Computed values

HSE06 run on Bi2GaSbTe6 in Pm, Pm order with 50% unlike pairs (remark: doubtful: it includes the strain energy of another functional's geometry) finished: energy relative to the Pm order with 30% unlike pairs = -5.750 meV/atom